Computed values

## Ni₅Pd₄ [I4/mmm, no. 139]
DFT-r2SCAN results
atomic volume: 12.7 Å³/atom

## Ca₂ZnP₂ [Cmc2₁, no. 36]
derived from HSE06, and from the study of doping limits (r²SCAN, against HSE06's band edges) results
energy span from the hole-doping limit to the electron-doping limit: 1.70 eV

## NaLa₂₀Ag₃S₃₂ [I4̄, no. 82], (100) slab
DFT-r2SCAN results
surface energy: 0.90 J/m²

## PbTeSe₃ [Pnma, no. 62]
HSE06 with spin-orbit coupling results
calculated electronic band gap: 0.35 eV

## Er₂NiCu [Amm2, no. 38], (001) slab
the study of adsorption in the RPA (on RPBE's orbitals and structures) results
E_top − E_other for CO (RPA, most favorable other site): 0.41 eV

## SrMg₂Ga₂N₄ [P4/m, no. 83]
DFT-r2SCAN results
bulk elastic modulus: 130 GPa

## Ca2NBr [R-3m], (10-14) surface
DFT-r2SCAN results
ionization potential (IP): 3.79 eV

## Pb₅HfTi₄O₁₅ [Cm, no. 8]
r²SCAN+U results
bulk elastic modulus: 83 GPa